Within PBE, hexagonal TbB$_2$ (P6/mmm, #191) is found to have a formation energy of -0.5 eV/atom. trigonal Mg$_2$ZrBr$_6$ (P3m1, #156) (species: ZrBr4, start: crystal) was studied in rev-vdW-DF2 (remark: the crystal is unstable), where its energy to give off solid ZrBr4 equals 0.59 eV per formula unit of ZrBr₄.